formula & symmetry & case & theory & remark & result \\
\hline
Au3Cu2 & Immm & - & SevenNet-0 (machine-learned potential) & doubtful: it relaxed to a cell whose proportions differ from the given one's by over 8%; without LO-TO splitting & highest phonon wavenumber at q = 0 (without LO–TO splitting) 162 cm-1 \\
Mg3SiO & Pm-3m & - & r²SCAN & - & V/N 14.7 Å³ per atom \\
NiPtIrSi3 & R3m & - & PET-OMat-S (machine-learned potential) & without LO-TO splitting & highest phonon wavenumber at q = 0 (without LO–TO splitting) 407 cm-1 \\
SnHf2 & I4/mmm & - & PBEsol & - & lowest zone-center optical phonon frequency (negative if imaginary) 145.8 cm-1 \\
Zn3Mg2Se4Te & R3m & - & r2SCAN+rVV10 & - & effective mass of electrons 0.15 m_0 \\
Zn2Ba2SiGe & P-6m2 & - & mBEEF & - & density of electronic states g(E) within roughly 0.2 eV on either side of the Fermi level 0.195 states/eV per atom \\
Ir4Cu3Ge2 & P-3m1 & - & r²SCAN & - & D_calc 15.38 g cm⁻³; mean NN distance 2.503 Å; cell parameter a 4.163 Å; cell length c 7.948 Å; average Ir-site bond length (14 nearest neighbors) 2.755 Å \\
HfCu4Al3 & P4/mmm & - & LDA & - & ΔHf -0.26 eV per atom \\
GaIn3LuN5 & R3m & - & r²SCAN & - & lowest zone-center optical phonon frequency (negative if imaginary) 46.06 cm-1 \\
Sn5SSeTe3 & Cm & - & HSE06 & - & ΔHf -0.30 eV per atom \\
InZnZrHf & I4/mmm & under 15 GPa pressure & HSE06 & without LO-TO splitting & highest phonon wavenumber at q = 0 (without LO–TO splitting) 244 cm-1 \\
KLi4NBr2 & R-3m & - & MACE-MPA-0 (machine-learned potential) & - & bulk elastic modulus 32 GPa \\